When GeSnO3 (R-3c) is calculated with PBEsol, the density is 6.386 g/cm³, the mean distance to the nearest neighbour is 2.097 Å, the lattice constant a is 5.607 Å, the lattice constant c is 13.71 Å and the mean distance from the Ge site to its 3 nearest neighbours is 2.219 Å. When CaYCo2Ge2 (P-3m1) is calculated with PBEsol, the density is 5.978 g/cm³, the mean distance to the nearest neighbour is 2.565 Å, the lattice constant a is 4.076 Å, the lattice constant c is 7.569 Å and the mean distance from the Co site to its 3 nearest neighbours is 2.357 Å. We ran r2SCAN on CsYCdI6 (P312) and found that its density is 3.972 g/cm³, its mean distance to the nearest neighbour is 3.113 Å, its lattice constant a is 7.762 Å, its lattice constant c is 8.778 Å and its mean distance from the I site to its 2 nearest neighbours is 3.027 Å. We ran PBEsol on MgZnHg2S4 (Cm) and found that its density is 5.585 g/cm³, its mean distance to the nearest neighbour is 2.409 Å, its lattice constant a is 13.31 Å, its lattice constant b is 4.016 Å, its lattice constant c is 6.988 Å and its β of the conventional cell is 99.86 °.